Compound	Case	Method	Remark	Gibbs energy change at 25 °C on going from the structure at the foot of the ωB97M-V barrier to the one at its top [kJ/mol]
Si–O bond cleavage in SiF3-OSi(OH)3 (a cluster model of SiO2) by H3PO4 in aqueous solution	3 further explicit waters, etchant at 1 mol/L, associative path	B3LYP-D4/C-PCM	this method missed its lab check	33.6
aqueous-phase oxidation of GeH2(OH)-SnH3 (a model cluster for GeSn) with H2O2 at the Ge-Sn bond	3 further explicit waters, etchant at 1 mol/L, one-step oxidation	B3LYP-D4/C-PCM	this method missed its lab check; B3LYP-D4 and ωB97M-V disagree, so the saddle may be misplaced	117.7
cleavage of the Si–O bond in the borosilicate glass model cluster Si(OH)3–OB(OH)2 by aqueous HF in the presence of H3O⁺	3 further explicit waters, etchant at 1 mol/L, its parts already together, associative path	B3LYP-D4/C-PCM	this method missed its lab check	53.3
Ga–P bond cleavage in Ga(OH)2(H2O)-PH2 (a cluster model of GaP) by HF in aqueous solution	4 further explicit waters, etchant at 1 mol/L, a path on which the metal first binds the new group	B3LYP-D4/C-PCM	this method missed its lab check; the metal has fewer neighbors than in many solids, so may react far more easily than its film; the metal may hold too few waters; ωB97M-V's barriers on metals are below measured ones	66.0
aqueous oxidation of the Si-H bond of Si(SiH3)(NH2)(OH)-H (a cluster model of silicon with nitrogen) by peracetic acid	3 further explicit waters, etchant at 1 mol/L, multistep oxidation	B3LYP-D4/C-PCM	this method missed its lab check; probably overstates the barrier, as another protonated group would leave first	30.1
the aqueous cleavage of the Zr-O bond of ZrF3-OZr(OH)3 (a cluster model of ZrO2) by HF2⁻	3 further explicit waters, etchant at 1 mol/L, a path on which the metal first binds the new group	B3LYP-D4/C-PCM	this method missed its lab check; the metal has fewer neighbors than in many solids, so may react far more easily than its film; the metal may hold too few waters; ωB97M-V's barriers on metals are below measured ones; forms with a further bridge, which can be much lower, were left out	55.7
the aqueous cleavage of the Si-N bond of SiF3-NHSiH3 (a cluster model of silicon nitride) by H2F3⁻	3 further explicit waters, etchant at 1 mol/L, associative path	B3LYP-D4/C-PCM	this method missed its lab check; ωB97M-V's Si-N barriers are far below those from measured etch rates	40.0
Si–O bond cleavage in Si(OH)3-OSi(OH)3 (a cluster model of SiO2) by F⁻ in aqueous solution	1 further explicit water, etchant at 1 mol/L, associative path	B3LYP-D4/C-PCM	this method missed its lab check; with so few waters the separated reactants lie too high, so the etchant seems too reactive	62.5
aqueous cleavage of the Si-O bond of Si(CH2Cl)(OH)2-OSiH3 (a cluster model of a low-k film or a silane's monolayer) by HF	3 further explicit waters, etchant at 1 mol/L, associative path	B3LYP-D4/C-PCM	this method missed its lab check	64.0
the aqueous cleavage of the B-N bond of B(NH2)(OH)-NHB(NH2)2 (a cluster model of boron nitride) by HF2⁻	3 further explicit waters, etchant at 1 mol/L, associative path	B3LYP-D4/C-PCM	this method missed its lab check	51.6
water-induced splitting of the Si–N linkage of SiH(OH)2-NHSiH3 (a molecular model of silicon nitride) in aqueous media	3 further explicit waters, in pure water, direct path with no adduct	B3LYP-D4/C-PCM	this method missed its lab check; ωB97M-V's Si-N barriers are far below those from measured etch rates	78.4
aqueous reaction of NH3 with SiF3–NHSiH3 (a molecular model of silicon nitride) to cleave the Si–N linkage	3 further explicit waters, etchant at 1 mol/L, associative path	B3LYP-D4/C-PCM	this method missed its lab check; ωB97M-V's Si-N barriers are far below those from measured etch rates	56.3
the aqueous cleavage of the Si-N bond of SiF3-NH2 (a cluster model of silicon nitride) by acid hydrolysis with H3O⁺	3 further explicit waters, etchant at 1 mol/L, associative path	B3LYP-D4/C-PCM	this method missed its lab check; probably too high, as the hydronium must stay beside the bond; ωB97M-V's Si-N barriers are far below those from measured etch rates	52.5
aqueous Sc(OH)2(H2O)-OSc(OH)2(H2O) + HF2⁻ reaction (Sc–O cleavage, Sc2O3 cluster model)	3 further explicit waters, etchant at 1 mol/L, a path on which the metal first binds the new group	B3LYP-D4/C-PCM	this method missed its lab check; the metal has fewer neighbors than in many solids, so may react far more easily than its film; the metal may hold too few waters; ωB97M-V's barriers on metals are below measured ones; forms with a further bridge, which can be much lower, were left out	48.3
the aqueous cleavage of the Ga-N bond of Ga(OH)2(H2O)-NHGa(OH)2(H2O) (a cluster model of GaN) by acid hydrolysis with H3O⁺	3 further explicit waters, etchant at 1 mol/L, hydrolysis	B3LYP-D4/C-PCM	this method missed its lab check; the metal has fewer neighbors than in many solids, so may react far more easily than its film; the metal may hold too few waters; ωB97M-V's barriers on metals are below measured ones; forms with a further bridge, which can be much lower, were left out	64.6
In–O bond cleavage in the In silicate cluster model [In(OH)3-OSi(OH)3]⁻ by HF2⁻ in aqueous solution	3 further explicit waters, etchant at 1 mol/L, a path on which the metal first binds the new group	B3LYP-D4/C-PCM	this method missed its lab check; continuum solvation is poor at so high a charge; the metal has fewer neighbors than in many solids, so may react far more easily than its film; the metal may hold too few waters; ωB97M-V's barriers on metals are below measured ones; forms with a further bridge, which can be much lower, were left out	21.7